DFT results

At the HISS level, the (101̄0) facet of V₂GaC MAX phase (7.5 Å thin film) shows a density of states within about 0.2 eV of the Fermi energy of 0.397 states/eV per atom.
According to DFT (LDA), the (100) facet of orthorhombic Ag₇Cu (Cmmm) (19.4 Å thin film) has a density of states within about 0.2 eV of the Fermi energy of 0.276 states/eV per atom.
According to DFT (LDA), the (101̄0) facet of hexagonal YCuIn (P6̄2m) (19.3 Å thin film) (remark: doubtful) has a density of states within about 0.2 eV of the Fermi energy of 0.635 states/eV per atom.
At the DFT (PBEsol) level, the (101̄0) facet of trigonal CsNa₂Bi (P3̄m1) (9.7 Å thin film) shows a density of states within about 0.2 eV of the Fermi energy of 0.203 states/eV per atom.
At the DFT (r2SCAN) level, the (101) surface of Nb4AlB (P4/mcc) (7.7 Å film) shows a density of states within about 0.2 eV of the Fermi energy of 0.706 states/eV per atom.
According to hybrid DFT (HSE06), the (110) facet of orthorhombic Ti₃ZnAl (Cmcm) (7.6 Å thin film) has a density of states within about 0.2 eV of the Fermi energy of 0.720 states/eV per atom.
According to DFT (PBEsol), the (101) surface of Ba8Mg (I4/mmm) (9.0 Å film) has a density of states within about 0.2 eV of the Fermi energy of 1.726 states/eV per atom.
At the DFT (r2SCAN) level, the (11-20) surface of CoNi3Cu3 (R3m) (4.9 Å film) shows a density of states within about 0.2 eV of the Fermi energy of 0.693 states/eV per atom, a spin polarization near E_F of -49.86 % and a highest spin moment of any atom of 2.096 Bohr magnetons.
According to hybrid DFT (HSE06), the (100) facet of tetragonal BaAgGa₃ (I4mm) (4.5 Å thin film) (remark: doubtful) has a density of states within about 0.2 eV of the Fermi energy of 0.592 states/eV per atom.
At the DFT (r2SCAN) level, monoclinic Fe₇Ni₃ (C2/m) shows a density of states within about 0.2 eV of the Fermi energy of 0.751 states/eV per atom, a spin polarization near E_F of -65.88 % and a highest spin moment of any atom of 2.782 Bohr magnetons.
According to DFT (PBEsol), the (001) surface of NiAu2Zn2 (C2/m) (5.3 Å film) has a density of states within about 0.2 eV of the Fermi energy of 0.456 states/eV per atom.
According to DFT (PBEsol), a thin film exposing the (101) face of Mg₃RhAg₂ (thickness ≈ 9 Å, indices referred to the ordered cell, Zn substituted for the outermost Ag) (remark: doubtful) has a density of states within about 0.2 eV of the Fermi energy of 0.412 states/eV per atom.
According to r2SCAN+SOC, SrLaPt2P2 (P-3m1) has a density of states within about 0.2 eV of the Fermi energy of 0.206 states/eV per atom.
According to r2SCAN+rVV10, the (010) facet of monoclinic NiGeP₃ (Cc) (15.8 Å thin film) has a density of states within about 0.2 eV of the Fermi energy of 0.277 states/eV per atom.
At the DFT (r2SCAN) level, the (110) facet of tetragonal CrIr₅ (P4/mmm) (5.7 Å thin film) shows a density of states within about 0.2 eV of the Fermi energy of 1.183 states/eV per atom, a spin polarization near E_F of 6.60 % and a highest spin moment of any atom of 3.314 Bohr magnetons.
According to HSEsol, tetragonal Pt₂Sn (I4/mmm) has a density of states within about 0.2 eV of the Fermi energy of 0.291 states/eV per atom and a mean magnitude of the group velocity on the Fermi surface of 12.28 10⁵ m/s.
According to optB88-vdW, a (001) film of Ti5WRu6 (about 13 Å thick ({110} on the underlying cubic axes), with Ir for the outermost Ru) has a density of states within about 0.2 eV of the Fermi energy of 0.497 states/eV per atom.
At the DFT (LDA) level, the (101) facet of tetragonal Ti₄GeSi (P4/mcc) (9.6 Å thin film) shows a density of states within about 0.2 eV of the Fermi energy of 0.896 states/eV per atom.
According to DFT (r2SCAN), the (110) facet of tetragonal ScTiO (P4/nmm) (4.4 Å thin film) has a density of states within about 0.2 eV of the Fermi energy of 0.568 states/eV per atom.
At the AM05 level, tetragonal InGa₂Te₄ (I4̄2m) shows a density of states within about 0.2 eV of the Fermi energy of 0.345 states/eV per atom.
According to DFT (PBEsol), the (100) facet of tetragonal MnAg₃S₄ (I4̄2m) (5.6 Å thin film) has a density of states within about 0.2 eV of the Fermi energy of 0.241 states/eV per atom, a spin polarization near E_F of 95.30 % and a highest spin moment of any atom of 1.933 Bohr magnetons.
At the DFT (r2SCAN) level, Sc5Se4S (I4/m) shows a density of states within about 0.2 eV of the Fermi energy of 0.412 states/eV per atom.
According to DFT (r2SCAN), the (110) facet of tetragonal SrAg₂Al₂ (P4/nmm) (4.4 Å thin film) (remark: doubtful) has a density of states within about 0.2 eV of the Fermi energy of 0.437 states/eV per atom.
At the HSE12s level, the (101) facet of tetragonal Rh₅AgIn₄ (P4/mmm) (9.4 Å thin film) shows a density of states within about 0.2 eV of the Fermi energy of 0.342 states/eV per atom.